DFT results

Task: estimate the rev-vdW-DF2 result for CO on the nitrogen site in freestanding monolayer h-BN (remark: such values missed their lab check).
Answer: (+/0) defect level above the top of the valence band -0.24 eV, ε(+1/0) − E_vac -6.21 eV, (0/-) defect level above the top of the valence band 2.35 eV and ε(0/-1) − E_vac -3.62 eV